bare W(110) surface, ordered monolayer of the carboxylic acid C13H10O2 (R-COOH → RCOO* + ½ H2, R = biphenyl-4-yl), Γ = 3.54 molecules nm⁻², 1/cell by rev-vdW-DF2 (remark: not checked against measurements) => bare-surface work function Φ_0 5.06 eV
bare Cu(111) surface, ordered monolayer of the thiol C12H10S (R-SH → RS* + ½ H2, R = biphenyl-4-yl), Γ = 4.55 molecules nm⁻², 2/cell by optB88-vdW on rev-vdW-DF2 geometries (remark: not checked against measurements; noisy by about 0.05 eV) => bare-surface work function Φ_0 5.06 eV
bare Ta(110), ordered monolayer of the thiol C2H6S (R-SH → RS* + ½ H2, R = ethyl), 5.21 molecules per nm², 2 per cell by optB88-vdW on rev-vdW-DF2 geometries (remark: not checked against measurements; noisy by about 0.05 eV) => bare-surface work function Φ_0 4.99 eV
clean (100) facet of TiN, ordered monolayer of the phosphonic acid C11H25O3P (R-PO(OH)2 → RPO3H* + ½ H2, R = undecyl), Γ = 4.48 molecules nm⁻², 2/cell by optB88-vdW on rev-vdW-DF2 geometries (remark: not checked against measurements; noisy by about 0.05 eV) => bare-surface work function Φ_0 3.18 eV
bare Mo(110) surface, ordered monolayer of the thiol C4H10S (R-SH → RS* + ½ H2, R = butyl), Γ = 4.09 molecules nm⁻², 2/cell by optB88-vdW on rev-vdW-DF2 geometries (remark: not checked against measurements; noisy by about 0.05 eV) => bare-surface work function Φ_0 4.85 eV
bare Ru(0001), ordered monolayer of the phosphonic acid C12H24F3O3P (R-PO(OH)2 → RPO3H* + ½ H2, R = 12,12,12-trifluorododecyl), 3.97 molecules per nm², 1 per cell by optB88-vdW on rev-vdW-DF2 geometries (remark: not checked against measurements; noisy by about 0.05 eV) => bare-surface work function Φ_0 5.32 eV
bare Co(0001), ordered monolayer of the amine C8H19N (R-NH2 → RNH2*, R = octyl), 5.44 molecules per nm², 2 per cell by optB88-vdW on rev-vdW-DF2 geometries (remark: not checked against measurements; noisy by about 0.05 eV) => bare-surface work function Φ_0 5.23 eV
bare Ag(111) surface, ordered monolayer of the carboxylic acid C5H10O2 (R-COOH → RCOO* + ½ H2, R = butyl), Γ = 5.56 molecules nm⁻², 2/cell by optB88-vdW on rev-vdW-DF2 geometries (remark: not checked against measurements; noisy by about 0.05 eV) => bare-surface work function Φ_0 4.79 eV
bare Au(111), ordered monolayer of the thiol C6HF5S (R-SH → RS* + ½ H2, R = pentafluorophenyl), 3.43 molecules per nm², 2 per cell by r2SCAN+rVV10 on rev-vdW-DF2 geometries (remark: not checked against measurements; without the herringbone reconstruction) => bare-surface work function Φ_0 5.28 eV